Simulation summary

Calculations on the reaction Ni(iPr-amd)2* + H* → Ni(iPr-amd)* + HiPr-amd* on Al-terminated NiAl(100) (HiPr-amd: N,N'-diisopropylacetamidine, iPr-amd: N,N'-diisopropylacetamidinate) with r2SCAN+rVV10//rev-vdW-DF2 (remark: this method puts whole depositions too far uphill; an adsorbed state has a lower form, perhaps behind a barrier) yield a ΔE$_r$ (each adsorbed species calculated separately) of -5.71 eV.
With r2SCAN+rVV10, we obtain for a bilayer of GaSe-type Ga2SeTe (Se-Ga-Ga-Te from the bottom) on SnSe2 in AbC BccB stacking (sites lettered from the bottom, anions in capitals, strained to a common lattice) (remark: not checked against measurements) a calculated E$_g$ of 0.24 eV.
Calculations on gaseous MoF2 (name: molybdenum difluoride) with binary-encounter-Bethe (BEB) theory on G0W0 levels//ωB97X-D3(BJ) (remark: not checked against measurements) yield an electron-impact total ionization cross section (TICS) at 70 eV of 7.60 Å², an electron-impact total ionization cross section (TICS) at 100 eV of 7.76 Å², an electron-impact total ionization cross section (TICS) at 200 eV of 6.72 Å², an electron-impact total ionization cross section (TICS) at 500 eV of 4.26 Å² and an electron-impact total ionization cross section (TICS) at 1000 eV of 2.67 Å².
Calculations on the gas-phase dissociation YH(OiPr)2 → Y(OiPr)2 + H with r2SCAN-D4//ωB97X-D3(BJ) (remark: not checked against measurements) yield a bond dissociation energy D_0 of 2.78 eV.
With ωB97M-V//ωB97X-D3(BJ), we obtain for gaseous PtF(acac) (name: (acetylacetonato)fluoroplatinum) a Pt(5d) character of the attached electron's orbital at the anion's equilibrium geometry of 48 %, a Pt(6s) character of the attached electron's orbital at the anion's equilibrium geometry of 27 %, an O(2p) character of the attached electron's orbital at the anion's equilibrium geometry of 14 % and a root-mean-square orbital radius r$_{rms}$ of the excess electron (relaxed anion) of 1.7 Å.
Calculations on silver at the zirconium position in monoclinic zirconia (net spin 0 μB at charge -1 and 1 μB at charge -2) with DFT-r2SCAN (remark: this method missed its lab check) yield a (-/2-) thermodynamic transition level above the valence band edge of 1.55 eV and a (-/2-) thermodynamic transition level below the conduction band edge of 2.60 eV.
With HSE06-D3(BJ)//r2SCAN+rVV10, we obtain for the reaction Ta(NMe2)5 → Ta(NMe2)4* + NMe2* (dissociative adsorption) on bare anatase TiO2(101) (1.16 nm² cell) (remark: not checked against measurements) an adsorption energy before reaction, E(adsorbed) − E(separated) of -1.75 eV, an E$_{rxn}$ (product vs. separated reactants) of -1.92 eV and an energy of reaction from isolated reactants to product, at the best site identified of -2.98 eV.
Calculations on the 36 Zn atoms in amorphous In-Ga-Zn oxide (In:Ga:Zn = 2:1:3) (defect-free, quenched sample 4) with LAK on r2SCAN geometries (remark: such values missed their lab check; a learned potential made the glass) yield a mean absolute C_Q(⁶⁷Zn) (all sites) of 19.2 MHz, an average absolute ⁶⁷Zn NQCC (C_Q) across the 28 sites bonded to 4 O atoms of 19.5 MHz and an average absolute ⁶⁷Zn NQCC (C_Q) across the 8 sites bonded to 5 O atoms of 18.3 MHz.
Calculations on the aqueous oxidation of the Si-Si bond of SiH(OH)-SiH2 in the ring SiH(OH)(SiH2)3 (a cluster model of amorphous silicon) by H2O2 (3 further explicit waters, etchant at 1 mol/L, multistep oxidation) with LC-ωPBE-D3(BJ)/SMD//B3LYP-D4 (remark: this method missed its lab check) yield a maximum Gibbs energy rise from the reactants or any minimum to a later transition state at 25 °C of 94.4 kJ mol⁻¹ and a log10 of the per-bond transition state theory rate in s⁻¹ at 25 °C in 1 M etchant of -3.7.
With DFT-r2SCAN, we obtain for an O atom (bonded to 3 Ga; 2.64 Å from the defect) at interstitial H (charge -1; as H on metal; nearest metals Ga at 1.6 Å, Ga at 2.1 Å, Ga at 2.5 Å, Ga at 3.0 Å and Ga at 3.7 Å) in non-crystalline Ga-Zn oxide of metal composition Ga:Zn = 5:1 (remark: such values missed their lab check; a learned potential made the glass; usually not the lowest form at this charge; includes a lasting rearrangement of the glass; the sign means little, as η is near 1) a ¹⁷O quadrupolar coupling constant C_Q of -4.62 MHz and an electric field gradient asymmetry parameter of 0.94.
Calculations on Ti on Al's site in Al4Sb3As (space group P-43m) (an ordered alloy, in the growth that favours it most, with chemical potentials relative to the elements of -1.17 eV for Ti and -0.2 eV for Al) with r2SCAN+rVV10 with HSE06 band edges (remark: not checked against measurements) yield a defect formation energy ΔH$_D$,q (q = +1, E$_F$ = E$_V$) of 1.25 eV, a defect formation energy ΔH$_D$,q (q = 0, E$_F$ = E$_V$) of 1.81 eV, a defect formation energy ΔH$_D$,q (q = -1, E$_F$ = E$_V$) of 3.03 eV, a defect formation energy ΔH$_D$,q (q = -2, E$_F$ = E$_V$) of 5.21 eV and a defect formation enthalpy with the Fermi energy at midgap of 1.81 eV.
With DFT-r2SCAN, we obtain for an O atom (bonded to 4 Zn; 3.19 Å from the defect) at interstitial H (charge -1; as a hydroxyl; nearest metals Zn at 2.4 Å, Zn at 2.4 Å, Zn at 2.6 Å, Zn at 2.8 Å and In at 2.9 Å) in non-crystalline In-Zn oxide of metal composition In:Zn = 1:5 (remark: not checked against measurements; a learned potential made the glass; it may ionize in a larger cell; metals trap two of the electrons, and in HSE06 such forms are almost never as stable as charge +1; without the cell's charged background, about 0.2 eV higher per unit of positive charge; with the core hole its sign may differ) an O 1s binding energy shift without final-state effects, relative to the O average in the defect-free film of 0.03 eV and a change in the atom's initial-state O 1s binding energy on introducing the defect of -0.03 eV.
With LAK on r2SCAN geometries, we obtain for an O atom (bonded to 3 In and 2 Zn; 3.32 Å from the defect) at an O vacancy (charge 0; the missing O was bonded to 3 In; nearest metals In at 2.0 Å, In at 2.3 Å, In at 2.6 Å, Zn at 3.2 Å and Zn at 3.3 Å) in non-crystalline In-Zn oxide of metal composition In:Zn = 1:1 (remark: such values missed their lab check; a learned potential made the glass; it may ionize in a larger cell; the sign means little, as η is near 1) a ¹⁷O quadrupolar coupling constant C_Q of -0.73 MHz.
With HSE06 on r2SCAN geometries, we obtain for InSb (F-43m) at a substitutional Ge doping level of 4.5×10²⁰ cm⁻³ (In-site dopant fraction x = 3.12%) (periodic array of neutral dopants, at the undoped r2SCAN+rVV10 lattice, no spin-orbit coupling) (remark: not checked against measurements) a free electrons per dopant of 1 and a calculated undoped host band gap of 0.323 eV.
With DFT-r2SCAN, we obtain for substitutional antimony paired with a carbon interstitial defect in diamond cubic silicon (space group Fd$\bar{3}$m, cubic) (net spin 1 μB at charge 0 and 0 μB at charge -1) (remark: one charge would lose its carrier to a band) a generalised configuration coordinate offset ΔQ between the 0 and -1 charge states of 2.83 amu^½ Å and a largest atom displacement on changing charge state, 0/-1 of 0.22 Å.
With RPBE on r2SCAN geometries, we obtain for Zn migration by the interstitial mechanism in Ta4N5 (space group I4/m) (remark: not checked against measurements) a migration energy along [001] of 4.76 eV, an upper bound on the migration barrier for three-dimensional diffusion of 4.84 eV and a dissolution energy of Zn at the rate-limiting saddle point (reference: bulk zinc) of 7.35 eV.
Calculations on H2O attack on the Si–Si bond of the silicon model cluster SiH$_3$–SiH$_3$ in aqueous solution (6 further explicit waters, in pure water, associative path) with ωB97M-V/SMD//B3LYP-D4 (remark: this method missed its lab check) yield a relative Gibbs energy of the pre-reactive complex (25 °C, separated reactants as zero) of 24.4 kJ mol⁻¹, a Gibbs activation energy ΔG‡ of TS1 measured from the separate reactants (2 H transfers with formation of the Si-O bond, 25 °C) of 114.0 kJ mol⁻¹, a ΔG(INT1, adduct) at 25 °C relative to separated reactants of 107.4 kJ mol⁻¹, a Gibbs energy change from the separated reactants to transition state 2 (Si–Si bond scission) at 25 °C of 120.1 kJ mol⁻¹, a relative Gibbs energy ΔG of INT2 (bond cleaved, incoming group bound to the central atom, 25 °C, separated reactants as zero) of 103.5 kJ mol⁻¹ and a free energy of the third activated complex (H transfer) relative to the sum of the individual reactant free energies at 25 °C of 103.6 kJ mol⁻¹.
With CCSD(T)//ωB97X-D3(BJ), we obtain for the gas-phase dissociative electron attachment e⁻ + SePhCl → SeCl + Ph⁻ (remark: not checked against measurements) a thermodynamic threshold energy at 0 K of 2.02 eV.
With RPBE//rev-vdW-DF2, we obtain for *CH$_3$CH$_2$I → *C$_2$H$_5$ + *I on PF$_3$*-precovered Ru(0001), 2.9 PF$_3$* nm⁻² (1.02 nm² cell) (remark: not checked against measurements) a ΔE$_r$ (each adsorbed species calculated separately) of -1.20 eV.
Calculations on an O atom (bonded to 4 In; 3.79 Å from the defect) at interstitial H (charge -1; as a hydroxyl; nearest metals In at 2.6 Å, In at 2.6 Å, In at 2.7 Å, Ga at 3.1 Å and In at 3.1 Å) in amorphous In-Ga-Zn oxide (In:Ga:Zn = 4:1:1) with DFT-r2SCAN (remark: not checked against measurements; a learned potential made the glass; metals trap two of the electrons, and in HSE06 such forms are almost never as stable as charge +1; includes a lasting rearrangement of the glass; without the cell's charged background, about 0.2 eV higher per unit of positive charge; with the core hole its sign may differ) yield an O 1s binding energy shift without final-state effects, relative to the O average in the defect-free film of 0.32 eV and a change in the atom's initial-state O 1s binding energy on introducing the defect of -0.14 eV.
Calculations on a lone Ta atom adsorbed on Pt(111) with both in-plane lattice constants expanded by 3% with DFT-PBEsol yield a nearest Pt neighbor distance at the minimum-energy binding site of 2.36 Å, a height above the topmost atom of the clean surface at the most stable adsorption site of 1.49 Å, a Bader partial charge at the energetically preferred site of 1.36 e, an adatom spin moment magnitude (Hirshfeld) at the preferred adsorption site of 0.00 μ_B and a hcp−fcc hollow-site energy difference of 0.028 eV.
Calculations on chlorine at the selenium position in orthorhombic germanium selenide with DD-RSH-CAM (remark: a charge may not be stable; this method missed its lab check) yield a (+/-) thermodynamic transition level below the conduction band edge of 0.06 eV.
With LAK on r2SCAN geometries, we obtain for an O atom (bonded to 3 In and 1 Zn at 2.08 to 2.19 Å) in amorphous indium gallium zinc oxide with an atomic ratio of In:Ga:Zn = 1:2:1 (defect-free, quenched sample 7) (remark: such values missed their lab check; a learned potential made the glass) a ¹⁷O quadrupolar coupling constant C_Q of 4.14 MHz.
Calculations on the reactant complex of the gas-phase protolysis RuCl4 + H2O2 → Ru(OOH)Cl3 + HCl (singlet) with ωB97X-D3(BJ) yield a q$_{Hirshfeld}$ (first reactant fragment) of -0.10 e.
With ωB97M-V/SMD//B3LYP-D4, we obtain for the fifth transition state in the aqueous cleavage of the Si-O bond of SiF3-OAl(OH)2(H2O) (a cluster model of a silicate of Al) by F⁻ (3 further explicit waters, etchant at 1 mol/L, associative path; at this point: Si-O breaks) a Si-O WBO (bond to leaving group) of 0.06, an intrinsic atomic orbital (IAO) charge on the Si center of 2.04 e and an intrinsic atomic orbital (IAO) charge of the departing oxygen of -0.96 e.
With LAK with a full core hole on r2SCAN geometries, we obtain for an O atom (neighbours Zn at 1.97 Å (which has 4 O), In at 2.10 Å (5 O), In at 2.20 Å (6 O)) in amorphous indium gallium zinc oxide with an atomic ratio of In:Ga:Zn = 3:1:1 (defect-free, quenched sample 5, 1 eV broadening, energy scale calibrated to ZnO's measured peak) (remark: not checked against measurements; a learned potential made the glass) a X-ray absorption cross-section σ at O K-edge peak 1 of 2 of 1.02 Mb and an O K-edge XAS intensity at the top of peak 2 of 2 (as a cross section) of 0.71 Mb.
Calculations on oxygen vacancy in amorphous In–Si–Zn–O (In:Si:Zn = 3:1:2) (mean over sites) with HISS (remark: a learned potential made the glass; not checked against measurements; leaves out sites that trap nothing, so probably too deep for the whole film; some of its traps are shallow in r2SCAN, and may ionise in a larger cell) yield a (2+/0) thermodynamic transition level below the conduction band edge of 0.09 eV, an energy separation E$_C$ − E$_T$ for the +2/0 transition, each charge state having made any downhill hop of 0.05 eV and a (+2/0) level depth below E$_C$, both charge states fixed at one site of 0.32 eV.
With DD-PBE0 on r2SCAN geometries, we obtain for one Sc interstitial in hydrogenated amorphous silicon carbide, a-SiC:H, at 42% H (charge +1, mean over cells) (remark: not checked against measurements; the glass is a bond-switching model; a lower path may be missing) a migration energy barrier to a distance of 10 Å, referenced to the lowest site of 3.11 eV.
With optB88-vdW//rev-vdW-DF2, we obtain for I elimination from adsorbed cyclo[CH(SiI)CHCHCHCH] to adsorbed cyclo[CH(Si)CHCHCHCH] plus adsorbed I on the Si-terminated Mo$_5$Si$_3$(110) surface (remark: not checked against measurements; a bond is so stretched that an adsorbate may be little more than its pieces) a ΔE$_r$ (each adsorbed species calculated separately) of -0.65 eV.
With r2SCAN with HSE06 band edges, we obtain for platinum at the zinc position in MgZn$_3$Se$_4$ (magnesium zinc selenide) (space group P$\bar{4}$3m, cubic) (an ordered alloy) a zero-phonon energy for hole capture at a centre of charge -1 of 1.65 eV, a lattice reorganization energy λ (h⁺ capture, initial q = -1) of 0.69 eV, a ⟨ħω⟩ (h⁺ capture, initial q = -1) of 16 meV, a lower-bound Huang-Rhys factor for capture of a hole by the defect with charge -1 of 44.2, a crossing-point barrier for nonradiative multiphonon hole capture by the center in charge state -1 of 0.34 eV and a photoluminescence linewidth at 300 K for recombination of a valence-band hole with the defect in charge state -1 of 0.45 eV.
Calculations on a Ga atom (bonded to 4 O and 1 H; to 5 O without the defect; 1.87 Å from the defect) at an O vacancy holding two H (charge 0; as two H on metals; the missing O was bonded to 3 In and 1 Ga; nearest metals In at 2.1 Å, Ga at 2.2 Å, In at 2.4 Å, In at 2.4 Å and Ga at 3.7 Å) in amorphous In-Ga-Zn oxide (In:Ga:Zn = 3:2:1) with LAK on r2SCAN geometries (remark: such values missed their lab check; a learned potential made the glass) yield a ⁷¹Ga quadrupole coupling constant (C_Q) of 19.8 MHz.
With DFT-r2SCAN, we obtain for chromium at the zinc position in zinc-blende ZnSe (space group F$\bar{4}$3m, cubic) (net spin 4 μB at charge 0 and 5 μB at charge -1) (remark: such barriers missed their lab check, and real ones can be far lower) a classical e⁻ capture barrier (CCD curve crossing, q$_{initial}$ = 0) of 0.00 eV and a Marcus barrier for electron capture in charge state 0 of 0.00 eV.